Calculated properties

* m-HfO$_{2}$, rhodium interstitial defect, net spin 0 μB at charge +1 and 1 μB at charge 0: DFT-HSE06 (remark: one charge is never the lowest (negative U); a lower electronic state was found; the host also self-traps holes; such values missed their lab check) emission width at 0 K (hole capture at charge 0) 0.53 eV
* c-Si, substitutional magnesium dopant, net spin 1 μB at charge -1 and 0 μB at charge -2: DD-r2SCAN (remark: such values missed their lab check) emission width at 0 K (electron capture at charge -1) 0.15 eV
* low quartz (SiO$_{2}$), oxygen-site tellurium, net spin 2 μB at charge +2 and 1 μB at charge +1, in a metastable form at charge +1: DD-r2SCAN (remark: such values missed their lab check) emission width at 0 K (electron capture at charge +2) 0.56 eV, emission width at 0 K (hole capture at charge +1) 0.56 eV
* beta-Si$_{3}$N$_{4}$ (No. 176), vacancy-germanium pair (V$_{N}$–Ge$_{Si}$), on the N site with 3 Si neighbours at a mean 1.74 Å, net spin 1 μB at charge -2 and 0 μB at charge -3, in a metastable form at charge -3: HISS (remark: such values missed their lab check) emission width at 0 K (hole capture at charge -3) 0.58 eV
* diamond-cubic Ge (No. 227), substitutional iridium dopant, net spin 0 μB at charge +1 and 1 μB at charge 0: DFT-HSE06 (remark: such values missed their lab check) emission width at 0 K (hole capture at charge 0) 0.08 eV
* m-ZrO$_{2}$, hydrogen interstitial defect, net spin 1 μB at charge 0 and 0 μB at charge -1, in a metastable form at charge 0: DD-r2SCAN (remark: one charge is never the lowest (negative U); such values missed their lab check) emission width at 0 K (electron capture at charge 0) 0.64 eV
* corundum (Al$_{2}$O$_{3}$), oxygen-site selenium, net spin 1 μB at charge +3 and 0 μB at charge +2, in a metastable form at charge +3: DFT-HSE06 (remark: one charge is never the lowest (negative U); such values missed their lab check) emission width at 0 K (electron capture at charge +3) 0.72 eV
* 4H-SiC (No. 186), vacancy-vacancy pair (V$_{Si}$–V$_{Si}$), on the hexagonal site of Si and the hexagonal site of Si, net spin 6 μB at charge -2 and 5 μB at charge -3, in a metastable form at charge -2: HISS (remark: the same atoms are lower as another defect; the spin is unsure; the pair isn't bound at some charges; such values missed their lab check) emission width at 0 K (electron capture at charge -2) 0.35 eV, emission width at 0 K (hole capture at charge -3) 0.35 eV
* wurtzite GaN (P63mc), interstitial H, net spin 1 μB at charge 0 and 0 μB at charge -1: HISS (remark: one charge is never the lowest (negative U); such values missed their lab check) emission width at 0 K (hole capture at charge -1) 0.48 eV
* monoclinic Ga$_{2}$O$_{3}$, hydrogen-vacancy pair (H$_{i}$–V$_{O}$), on the O site with 3 Ga neighbours at a mean 1.91 Å, net spin 0 μB at charge +3 and 1 μB at charge +2, in a metastable form at charge +3: DD-r2SCAN (remark: it has rearranged away from the named sites; one charge is never the lowest (negative U); the pair isn't bound at some charges; one vibration describes it poorly; the host also self-traps holes; such values missed their lab check) emission width at 0 K (hole capture at charge +2) 0.47 eV
* CuAu-I ordered InGaAs$_{2}$, gallium-site iridium, net spin 0 μB at charge +2 and 1 μB at charge +1: DFT-r2SCAN (remark: one charge would lose its carrier to a band; such values missed their lab check) emission width at 0 K (electron capture at charge +2) 0.10 eV
* zinc-blende SiGe, vacancy-boron pair (V$_{Si}$–B$_{Ge}$), an ordered alloy, net spin 2 μB at charge -1 and 1 μB at charge -2: DFT-r2SCAN (remark: the spin is unsure; the pair isn't bound at some charges; such values missed their lab check) emission width at 0 K (electron capture at charge -1) 0.04 eV, emission width at 0 K (hole capture at charge -2) 0.10 eV
* hexagonal La2O3 (P-3m1), vacancy of O, on the O site with 6 La neighbours at a mean 2.73 Å, net spin 0 μB at charge +2 and 1 μB at charge +1, in a metastable form at charge +2: DFT-HSE06 (remark: the host also self-traps holes; such values missed their lab check) emission width at 0 K (hole capture at charge +1) 0.39 eV
* HfZrO$_{4}$ (No. 7), hafnium-site gallium, net spin 0 μB at charge -1 and 1 μB at charge -2: DFT-HSE06 (remark: one charge is never the lowest (negative U); the host also self-traps holes; such values missed their lab check) emission width at 0 K (hole capture at charge -2) 0.52 eV